At the hybrid DFT (HSE06) level, tetragonal AlBAs₂ (space group P4̄m2) (-3% biaxial strain in the (100) plane, other dimensions held) shows a calculated band gap of 0.87 eV.
At the hybrid DFT (HSE06) level, Nb4Ti3Mo2 (space group P-3m1) shows a calculated band gap of 0.00 eV.